First-principles data

monoclinic HfO2(-111) with a hydroxylated surface of 2.3 μ1-OH and 2.3 bridging OH per nm², in which 3.1 OH per nm² were replaced by F, recoil ejection of HfF from the surface, outward kick normal to the surface on all of HfF including shared ligands, 6 Hf-O and 1 F-Hf bonds to the surface, Hf 2.01 Å below the highest atom, A = 1.31 nm², T = 0 K
functional: DFT (r2SCAN)
remark: not checked against measurements
frozen-atom removal energy (to take neutral HfF far away with every atom frozen): 23.82 eV